* CsAgO (space group I4/mmm): DFT-PBEsol shear modulus (VRH average) 8.97 GPa, Young's modulus (Voigt–Reuss–Hill average) 23.99 GPa, C11 40.63 GPa, C12 17.17 GPa, C13 14.74 GPa, C33 46.20 GPa
* PtOS (space group P3m1, trigonal): r²SCAN+rVV10 shear modulus (VRH average) 54.16 GPa, Young's modulus (Voigt–Reuss–Hill average) 133.8 GPa, C11 284.9 GPa, C12 86.04 GPa, C13 42.78 GPa, C33 62.15 GPa
* Cd2STe (space group Pmn2_1, orthorhombic): DFT-PBEsol shear modulus (VRH average) 15.60 GPa, Young's modulus (Voigt–Reuss–Hill average) 42.35 GPa, νH 0.358, polycrystalline P-wave velocity 3.583 km/s, polycrystalline shear wave velocity 1.687 km/s, Debye temperature from elastic constants 183.7 K
* SnGe (space group F-43m): GFN1-xTB (tight binding) shear modulus (VRH average) 22.33 GPa, Young's modulus (Voigt–Reuss–Hill average) 60.12 GPa, C11 86.30 GPa, C12 54.39 GPa, C44 27.98 GPa
* In3Al3As2PBi3 (space group Cm): PET-OMat-S+D3(BJ) (machine-learned potential) shear modulus (VRH average) 24.03 GPa, Young's modulus (Voigt–Reuss–Hill average) 61.92 GPa, highest zone-center phonon frequency of the computed cell 402.0 1/cm, formation energy referenced to the R3m phases of InAlAsBi and InAlPBi -0.556 meV/atom, νH 0.288, polycrystalline P-wave velocity 3.751 km/s
* SrCaPd2In (space group Cc, monoclinic): SevenNet-0 (machine-learned potential) shear modulus (VRH average) 13.66 GPa, Young's modulus (Voigt–Reuss–Hill average) 37.61 GPa, highest zone-center phonon frequency of the computed cell 155.7 1/cm, formation energy referenced to the C2/c phases of Sr2Pd2In and Ca2Pd2In 7.766 meV/atom, νH 0.377, polycrystalline P-wave velocity 3.380 km/s
* Mo4S3Se2Te3 (space group Cm, monoclinic): SevenNet-0+D3(BJ) (machine-learned potential) shear modulus (VRH average) 15.86 GPa, Young's modulus (Voigt–Reuss–Hill average) 43.02 GPa
* Sn2Pb2SeS3 (space group P4/mmm, tetragonal): DFT (LDA) (remark: doubtful) shear modulus (VRH average) 35.51 GPa, Young's modulus (Voigt–Reuss–Hill average) 90.04 GPa, νH 0.268, polycrystalline P-wave velocity 3.994 km/s, polycrystalline shear wave velocity 2.249 km/s, Debye temperature from elastic constants 256.7 K
* CuAu-ordered AlGaN2 (space group P-4m2, tetragonal): rev-vdW-DF2 shear modulus (VRH average) 109.2 GPa, Young's modulus (Voigt–Reuss–Hill average) 273.1 GPa, νH 0.250, polycrystalline P-wave velocity 8.418 km/s, polycrystalline shear wave velocity 4.858 km/s, Debye temperature from elastic constants 717.9 K
* InGaAl2Sb4 (space group Cm, monoclinic): PET-MAD-S 1.6 (machine-learned potential) shear modulus (VRH average) 25.67 GPa, Young's modulus (Voigt–Reuss–Hill average) 65.36 GPa, νH 0.273, calculated Vickers hardness (empirical relation) 3.876 GPa, polycrystalline P-wave velocity 4.093 km/s, polycrystalline shear wave velocity 2.287 km/s
* Al4Sb3As (space group P-43m, cubic): PBE+D3(BJ) shear modulus (VRH average) 31.51 GPa, Young's modulus (Voigt–Reuss–Hill average) 79.97 GPa, highest zone-center phonon frequency of the computed cell 357.7 1/cm, formation energy referenced to the F-43m phases of AlAs and AlSb 22.77 meV/atom, νH 0.269, calculated Vickers hardness (empirical relation) 4.758 GPa
* CaZrCo4Si4 (space group C2/m): MACE-MPA-0 (machine-learned potential) shear modulus (VRH average) 80.70 GPa, Young's modulus (Voigt–Reuss–Hill average) 205.7 GPa
* GeSSe (space group P3m1): PBE+D3(BJ) shear modulus (VRH average) 23.95 GPa, Young's modulus (Voigt–Reuss–Hill average) 60.04 GPa, C11 134.4 GPa, C12 42.69 GPa, C13 15.42 GPa, C33 35.25 GPa
* CsK3I2Br2 (space group I4/mmm, tetragonal): vdW-DF shear modulus (VRH average) 7.71 GPa, Young's modulus (Voigt–Reuss–Hill average) 19.95 GPa, C11 36.72 GPa, C12 5.45 GPa, C13 5.76 GPa, C33 38.17 GPa
* Nb4P4SeS3 (space group C2): SevenNet-0 (machine-learned potential) shear modulus (VRH average) 38.58 GPa, Young's modulus (Voigt–Reuss–Hill average) 103.5 GPa, highest zone-center phonon frequency of the computed cell 477.6 1/cm, formation energy referenced to the Immm phases of NbPSe and NbPS 5.032 meV/atom, νH 0.341, polycrystalline P-wave velocity 5.449 km/s
* GeSnO4 (space group P2_1/c, monoclinic): DFT-PBE shear modulus (VRH average) 99.32 GPa, Young's modulus (Voigt–Reuss–Hill average) 251.9 GPa
* Ba2SrZr3O9 (space group P-3m1, trigonal): MACE-MPA-0 (machine-learned potential) shear modulus (VRH average) 84.45 GPa, Young's modulus (Voigt–Reuss–Hill average) 213.7 GPa, highest zone-center phonon frequency of the computed cell 762.0 1/cm, formation energy referenced to the Pm-3m phases of BaZrO3 and SrZrO3 1.362 meV/atom, νH 0.265, polycrystalline P-wave velocity 6.822 km/s
* ZnCdIn4O8 (space group F-43m, cubic): MACE-MPA-0 (machine-learned potential) shear modulus (VRH average) 49.42 GPa, Young's modulus (Voigt–Reuss–Hill average) 131.6 GPa, highest zone-center phonon frequency of the computed cell 596.1 1/cm, formation energy referenced to the Fd-3m phases of CdIn2O4 and ZnIn2O4 7.820 meV/atom
* Fe2Pt3Pd3 (space group P4mm): SevenNet-0 (machine-learned potential) shear modulus (VRH average) 61.04 GPa, Young's modulus (Voigt–Reuss–Hill average) 165.2 GPa, C11 227.1 GPa, C12 164.8 GPa, C13 168.3 GPa, C33 233.2 GPa
* RuNiGe2 (space group P2_1/m, monoclinic): PET-OMat-S (machine-learned potential) shear modulus (VRH average) 56.57 GPa, Young's modulus (Voigt–Reuss–Hill average) 150.6 GPa, νH 0.331, polycrystalline P-wave velocity 5.052 km/s, polycrystalline shear wave velocity 2.542 km/s, Debye temperature from elastic constants 348.3 K
* PdPt7Ge4Si4 (space group Cm, monoclinic): MACE-MPA-0 (machine-learned potential) shear modulus (VRH average) 53.64 GPa, Young's modulus (Voigt–Reuss–Hill average) 145.0 GPa, highest zone-center phonon frequency of the computed cell 355.4 1/cm, formation energy referenced to the Cm phases of Pd2GeSi and Pt2GeSi -9.621 meV/atom
* Pb4S2SeTe (space group R3m, rhombohedral): DFT-PBE shear modulus (VRH average) 27.14 GPa, Young's modulus (Voigt–Reuss–Hill average) 68.28 GPa, C11 81.23 GPa, C12 25.34 GPa, C13 35.24 GPa
* CoPdPtNi (space group Pm, monoclinic): PET-OMat-S (machine-learned potential) shear modulus (VRH average) 85.14 GPa, Young's modulus (Voigt–Reuss–Hill average) 218.4 GPa, highest zone-center phonon frequency of the computed cell 237.4 1/cm, formation energy referenced to the Cmmm phases of CoPt2Ni and CoPd2Ni -10.73 meV/atom, νH 0.283, polycrystalline P-wave velocity 4.633 km/s
* ScAlO3 (space group R3c): DFT-PBEsol shear modulus (VRH average) 103.1 GPa, Young's modulus (Voigt–Reuss–Hill average) 262.1 GPa, C11 382.7 GPa, C12 178.0 GPa; vs observed: ScAlO3 (perovskite, Pnma): shear modulus = 140 GPa (isotropic aggregate)